First-principles data

When a two-dimensional crystal of As$_2$Te$_3$ (under an in-plane biaxial strain of +0.8%) is calculated with DFT (PBEsol), the E(ε) − E(0) is 0.750 meV/atom and the average in-plane stress σ$_{2D}$ (+ tensile, − compressive) is 0.398 N/m.